Simulation summary

SbS [P-3m1], As substituting for Sb (site 2 of 3), 1 in 24
functional: r2SCAN+D3(BJ)
remark: doubtful: it includes the strain energy of another functional's geometry
energy of substitution: 0.31 eV

δ-MoN [P63mc], Pd substituting for Mo (site 1 of 2), 1 in 16
functional: HSE
remark: doubtful: a reported test of magnetic order or of stability may not show what is said of it
energy of substitution: 3.48 eV

Sc4HfTiO10 [Cm], Hg substituting for Sc (site 1 of 4), 1 in 12
functional: LDA
remark: doubtful: it includes the strain energy of another functional's geometry
energy of substitution: 10.62 eV

ordered Sn1.5Ge0.5SiN4 [No. 160], carbon substitutional on nitrogen (next to 2 Si and 2 Sn), 1 in 16
functional: OFR2
remark: doubtful: it includes the strain energy of another functional's geometry
energy of substitution: 2.97 eV